a C dangling bond (backed by three Si) with added NH2 near the interface of SiO2 on the polar faces of 4H-SiC, 0.9 Å into the 4H-SiC from interface 2, the C face, (000-1), of 4H-SiC against SiO2
functional: hybrid DFT (HSE06)
remark: one site in one model; one charge is only metastable; a lower structure may be missing; this method missed its lab check
position of the +2/+1 charge transition level relative to the valence-band maximum of 4H-SiC: -0.35 eV